DFT results

Crystal, Space group, Case, Method, Remark, Result
lutetium osmium silicide LuOs₂Si₂, "I4/mmm, tetragonal", "(101) single crystal, in-plane transport perpendicular to [010], fully diffuse surface scattering (p = 0)", r2SCAN + a Boltzmann size-effect model, not checked against measurements; its bulk resistivity comes from a calculation that missed its lab check, 295 K resistivity of a 5 nm-thick film 27.6 uOhm cm; 295 K resistivity of a 10 nm-thick film 22.8 uOhm cm; 295 K resistivity of a 20 nm-thick film 20.3 uOhm cm
Rh, "Fm3̄m, cubic", "(331) facet, non-reconstructed, misoriented from the (111) plane", LDA on rescaled PBEsol geometries, not checked against measurements, surface formation energy 3.0 J/m^2
clean TiN(100) versus amorphous HfO₂ with a surface OH density of 6.7 per nm², -, "initial uptake of tetrakis(dimethylamido)hafnium after the inhibitor (dimethylamino)trimethylsilane (100 Pa; a full layer wherever it stays), precursor pressure at the surface 10 Pa", transition-state theory on r2SCAN+rVV10 (no better than guessing on published processes), "this method missed its lab check on sticking probabilities; first steps on ideal surfaces, not a film's selectivity; one patch of a glass that a learned potential made; the limits are for a further step that takes 1 s or no time; this approach missed its lab check on selectivity; uptake on HfO2 is rough; uptake on TiN(100) may be too high", lower bound on log₁₀(r_TiN(100)/r_HfO₂) at 150 °C 4.8; lower bound on log₁₀(r_TiN(100)/r_HfO₂) at 250 °C 6.0; upper limit of log10 of the uptake rate on TiN(100) over that on HfO₂ at 150 °C 17.7; upper limit of log10 of the uptake rate on TiN(100) over that on HfO₂ at 250 °C 16.7
gaseous Rh(OAc)3, -, name: tris(acetato)rhodium, ωB97X-D3(BJ), -, ZPVE 4.292 eV
gaseous TeO(OH)⁻, -, anion of: hydroxooxotellurium, ωB97M-V//ωB97X-D3(BJ), -, spin multiplicity of the lowest electronic state 1
CoAl intermetallic, "Pm3̄m, cubic", "unsupported 0.73-nm-thick nanosheet with (111) faces, made, 9 atomic layers, Al-terminated on both sides, T = 300 K, transport along [101̄]", GGA-PBEsol, not checked against measurements, width-normalized ballistic conductance 6.16 G₀/nm; ballistic conductance per unit cross-sectional area 0.651 ×10¹⁵ S/m²; ballistic conductance per area normalized to the bulk value 1.49; conductivity normalised by its bulk value at the same constant τ 1.29
"CO/RhSi(011) adlayer system with Si termination (MnP-type, b < a < c)", -, A = 1.58 nm², RPBE//rev-vdW-DF2, not checked against measurements; lies above a mixture of thinner and denser layers in rev-vdW-DF2, "adsorption energy per adsorbate averaged over the adlayer, 7.6 per square nanometre, negative if bound -0.61 eV"
otherwise clean AlN(101̄0) surface, -, "reaction H* + H* → H2(g) (recombinative desorption) at two bonded surface atoms (Al-H and N-H), surface supercell of 1.23 nm²", HSE06-D3(BJ)//r2SCAN+rVV10, not checked against measurements, "E_rxn to fully separated products 1.82 eV; ΔE_r to the adsorbed product state, prior to desorption 1.50 eV; desorption energy of the gaseous product 0.31 eV"
an extra H atom in amorphous Ta4N5, -, "in one cell, at the highest saddle of the easiest endless path, with nearby atoms N 1.25, N 1.36, Ta 2.06, Ta 2.40, Ta 2.59 Å away, without zero-point energy", RPBE on rescaled r2SCAN geometries, not checked against measurements; for H in metallic glasses such barriers are mostly above the measured ones; a learned potential made the glass, activation energy Q_p for permeation from gaseous H₂ on a per-atom basis 1.80 eV; activation energy of the diffusion coefficient 1.78 eV
the gas-phase reaction SiMe(OH)3 → SiMe(OH)2 + OH, -, -, ωB97M(2)//PBE0-D3(BJ), not checked against measurements, enthalpy of bond dissociation at 298 K 569.8 kJ mol⁻¹
zinc indium gallium oxide ZnInGaO₄, "R3m, rhombohedral", "Er substitutional on Zn (ErZn), ordered structure, +1 charge state", r2SCAN meta-GGA, -, shortest Er–O distance around Er (×4) 2.12 Å; Er–O bond-stretching stiffness for each of the 4 O atoms closest to Er 10.1 eV/Å²; separation between erbium and its 5th closest neighboring oxygen atom 2.38 Å; Er–O stretching force constant for the 5th nearest O atom 1.6 eV/Å²
the reactant complex of the gas-phase abstraction TaBr5 + SiH3 → TaBr4 + SiH3Br, -, doublet, PBE0-D3(BJ)//ωB97X-D3(BJ), not checked against measurements; strong spin-orbit coupling is left out, enthalpy change from the free reactants at 298 K -21.6 kJ mol⁻¹
InCl₃ + N₂H₄ → In(NH₂NH)Cl₂ + HCl (gas-phase protonolysis), -, -, collision-limit rate theory on ωB97M-V//ωB97X-D3(BJ), "this method missed its lab check on rates; no saddle was found, and the real rate may be far lower; the pair may be trapped as a complex", log₁₀ of an upper limit to the reaction efficiency per collision at 100 °C in the high-pressure limit -12.8; log₁₀ of an upper limit to the reaction efficiency per collision at 200 °C in the high-pressure limit -10.1; log₁₀ of an upper limit to the reaction efficiency per collision at 300 °C in the high-pressure limit -8.3; log₁₀ of an upper limit to the reaction efficiency per collision at 400 °C in the high-pressure limit -7.1
clean Si(001)-(2×1) with one subsurface Sn atom just below the reaction site, -, "reaction AsH3(g) → AsH2* + H* (dissociative adsorption) at the two atoms of one dimer (bare Si and bare Si), surface supercell of 2.36 nm²", transition-state theory on RPBE//r2SCAN+rVV10, r2SCAN+rVV10 missed its lab check on barriers; the adsorbed state is at another site, "log₁₀ of the first-order rate constant for reaction from the adsorbed state, in s⁻¹, at 400 °C 8.8; log₁₀ of the first-order rate constant for reaction from the adsorbed state, in s⁻¹, at 600 °C 9.7; log₁₀ of the first-order rate constant for reaction from the adsorbed state, in s⁻¹, at 800 °C 10.2; log₁₀ of the first-order rate constant for reaction from the adsorbed state, in s⁻¹, at 1000 °C 10.6"
Al3Sc, Pm-3m, "free-standing 1.02 nm thick (100) film, 5 atomic layers, both faces Al-terminated, with 6 O atoms/nm² adsorbed in an ordered layer on the top face", PBEsol on rescaled r2SCAN geometries, this method missed its lab check on elements' work functions, mean work function φ (upper and lower surfaces) 4.68 eV
the reaction Al(CH3CH(CH2)CH3)(dmap)* → Al(CH3CH(CH2)CH3)* + dmap* on Al-terminated θ-CuAl2(001), -, dmap: 1-dimethylamino-2-propoxide, optB88-vdW//rev-vdW-DF2, this method puts whole depositions too far uphill, ΔE_r (each adsorbed species calculated separately) 0.38 eV
the gas-phase dissociation SiH2(NiPr2)⁺ → SiH2⁺ + NiPr2, -, -, ωB97M-V//ωB97X-D3(BJ), not checked against measurements, 0 K dissociation energy 5.93 eV
wurtzite AlN doped with 16.7% Gd on the cation sites, -, "(0001) film, +2% biaxial strain, one Al₄₀Gd₈N₄₈ SQS", DFT-LDA, not checked against measurements, static relative permittivity ε_r normal to c at constant strain 10.04; clamped static relative permittivity along the c axis 12.55
amorphous indium gallium zinc oxide with an atomic ratio of In:Ga:Zn = 1:3:6, -, "O atom (bonded to 2 Ga and 2 Zn; 2.99 Å from the defect) at an O vacancy (charge 0; the missing O was bonded to 1 In, 2 Ga and 1 Zn; nearest metals Ga at 1.7 Å, Ga at 1.7 Å, Zn at 1.8 Å, In at 2.7 Å and Ga at 3.2 Å)", HSE06 on r2SCAN geometries, "such values missed their lab check; a learned potential made the glass; the sign means little, as η is near 1", nuclear quadrupole coupling constant C_Q of ¹⁷O 2.90 MHz
amorphous In-Ga-Zn oxide (In:Ga:Zn = 3:2:1), -, "In atom (bonded to 5 O; 3.89 Å from the defect) at an O vacancy holding one H (charge -1; as H on metal; the missing O was bonded to 2 In and 2 Ga; nearest metals Ga at 2.0 Å, In at 2.1 Å, In at 2.2 Å, Ga at 2.2 Å and In at 3.5 Å)", r2SCAN meta-GGA, "such values missed their lab check, which had only other elements; a learned potential made the glass; metals trap two of the electrons, and in HSE06 such forms are almost never as stable as charge +1", ¹¹⁵In NQCC (C_Q) 292 MHz; asymmetry η_Q of the quadrupole coupling tensor 0.13
"substrate-free HfO₂ film with a thickness of 8 cation layers, cut parallel to the (011) plane of the polar Pca21 crystal", -, "polarization along c, HF adsorbed on both sides, 1 per side per 37 Å² surface cell", r2SCAN+rVV10, not checked against measurements; it may have no barrier to the lower form; only metastable, "layer-resolved ECoN, cation layer 7 from the positive (P+) polar surface 6.4; layer-resolved ECoN, cation layer 8 from the positive (P+) polar surface 5.7"
"fluorinated α-Al2O3(1-102), with 8.2 terminal F and 8.2 bridging F per nm²", -, "etch step *AlF3 + HF(g) → *AlF3-F + H (on 1 O) (HF splitting its H-F bond), 1.22 nm² cell", RPBE//r2SCAN+rVV10, "not checked against measurements; the surface is metastable, as it has a lower form", E_ads = E(surface + reactant) − E(surface) − E(reactant) -0.92 eV
4H-SiC, -, polytype 4H, r2SCAN + 3- and 4-phonon and isotope scattering, not checked against measurements, mode-averaged phonon scattering rate at room temperature for a frequency of 2 THz 1.8 ns⁻¹; mode-averaged phonon scattering rate at room temperature for a frequency of 3 THz 6.6 ns⁻¹; mode-averaged phonon scattering rate at room temperature for a frequency of 4 THz 6.4 ns⁻¹; mode-averaged phonon scattering rate at room temperature for a frequency of 6 THz 23 ns⁻¹; mode-averaged phonon scattering rate at room temperature for a frequency of 8 THz 30 ns⁻¹; mode-averaged phonon scattering rate at room temperature for a frequency of 12 THz 100 ns⁻¹
V_O containing one H in a-In₂O₃, -, average over sites, HISS + transition-state theory with r2SCAN prefactors, a learned potential made the glass; not checked against measurements; in r2SCAN it would probably ionise first at some sites, "lg(k/s⁻¹) at 100 °C of the lowest-barrier reaction turning metal-bound H into hydroxyl, q = +1 -5.3; lg(k/s⁻¹) at 250 °C of the lowest-barrier reaction turning metal-bound H into hydroxyl, q = +1 -0.1; lg(k/s⁻¹) at 400 °C of the lowest-barrier reaction turning metal-bound H into hydroxyl, q = +1 2.9"
β-Si3N4(0001) with 6.0 NH2 and 6.0 NH per nm², -, "N atom (in C9H17N2Zr; bonded to 2 C and Zr; accepting an H bond from N; one of 2 alike) of the adsorbed product of the step N-H* + ZrCp(NMe2)3 → N-Zr(C5H5)(NMe2)2* + HNMe2, coverage 0.67 per nm²", r2SCAN on r2SCAN+rVV10 geometries, the product may have lower forms, "ground-state partial charge on N from Bader analysis -1.29 e; QTAIM charge of N in the presence of the core hole, including the hole's charge -1.21 e; Bader electron gain ΔN of the adsorbate in response to core ionization (overestimates the transferred charge) 0.14; range of initial-state N 1s core-level shifts among like atoms (max − min) 0.19 eV"
Ta in place of one Mo atom 4.1 Å below the Si-terminated Mo3Si(110) surface, -, -, rev-vdW-DF2, -, Ta z-coordinate relative to the top atoms of the clean slab (positive towards vacuum) -4.07 Å; off-centre displacement of the tantalum atom 0.02 Å; minimum Ta–Mo interatomic distance 2.47 Å; minimum Ta–Si interatomic distance 2.74 Å; net Bader charge of Ta 0.69 e; maximum relaxation distance of any host atom 0.05 Å
gas-phase dissociative electron attachment e⁻ + RhMe(CO)3 → Rh(CO)3⁻ + CH3, -, -, PBE0-D3(BJ)//ωB97X-D3(BJ), not checked against measurements, thermodynamic threshold (T = 0 K) 0.00 eV
palladium selenide PdSe, "P4₂/m, tetragonal", at the r2SCAN equilibrium geometry, LAK + Boltzmann transport with a constant mean free path, "the same calculation in r2SCAN missed its lab check; its Fermi surface is small, so slight doping could change this greatly; it has a gap, or nearly one, in some functional, so may be no metal", "low-field Hall coefficient R_0 for H ∥ a at T = 295 K -486 ×10⁻¹⁰ m³/C; ordinary Hall coefficient R_0 in the low-field limit (T = 295 K, H ∥ c, negative for electrons) -652 ×10⁻¹⁰ m³/C; directional mean of the ordinary Hall coefficient for ω_cτ ≪ 1 at 295 K (R_H < 0 for electrons) -541 ×10⁻¹⁰ m³/C"
N on O's site in amorphous In-Ga-Zn oxide (In:Ga:Zn = 4:1:1), -, "at an O site originally bonded to Ga at 1.82 Å, In at 2.11 Å, In at 2.17 Å", HSE06 hybrid DFT, "a learned potential made the glass; not checked against measurements, and a related check on crystals missed; the RPA puts such levels lower in energy; one site in one model", (+/-) level's depth below the conduction band minimum 0.57 eV
amorphous indium gallium zinc oxide with an atomic ratio of In:Ga:Zn = 2:1:1, -, "O atom (bonded to 1 In, 1 Ga and 1 Zn at 1.84 to 2.06 Å), pristine structure from quench run 7", r2SCAN with semicore states, such values missed their lab check; a learned potential made the glass, nuclear quadrupole coupling constant C_Q of ¹⁷O 6.09 MHz
a 4-layer stack of InSe in AbbA BccB AbbA BaaB stacking, -, "sites lettered from the bottom, anions in capitals", DFT-LDA, not checked against measurements, interplanar spacing across the van der Waals gap between layers 1 and 2 from the bottom 2.866 Å; interplanar spacing across the van der Waals gap between layers 2 and 3 from the bottom 2.870 Å; interplanar spacing across the van der Waals gap between layers 3 and 4 from the bottom 2.951 Å
amorphous indium gallium zinc oxide with an atomic ratio of In:Ga:Zn = 1:3:2, -, "Zn atom (bonded to 4 O at 1.95 to 2.15 Å), pristine structure from quench run 7", r2SCAN with semicore states, such values missed their lab check; a learned potential made the glass, ⁶⁷Zn quadrupolar coupling constant C_Q 22.5 MHz